DFT results

| Compound | Space group | Functional | Free-carrier plasma frequency [eV] | rms electron group velocity at E_F [×10⁵ m/s] | Bulk resistivity × electron mean free path [×10⁻¹⁶ Ω m²] | Plasma frequency along the direction where it is lowest [eV] | ω_p,max [eV] | ρλ product along the best axis [×10⁻¹⁶ Ω m²] |
|---|---|---|---|---|---|---|---|---|
| AlLa6Mg5 | Cmmm | r2SCAN | 2.37 | 2.54 | 24.7 | 1.99 | 2.82 | 20.3 |
| Au3Ba2Sb | Fmmm | r2SCAN | 2.79 | 5.14 | 39.1 | 1.05 | 3.38 | 26.6 |
| NiPdB | P21/m | r2SCAN | 5.02 | 4.70 | 10.0 | 4.34 | 5.39 | 8.26 |
| Nb2Co3Ir3 | Pm | r2SCAN | 2.93 | 3.12 | 20.3 | 2.42 | 3.47 | 14.7 |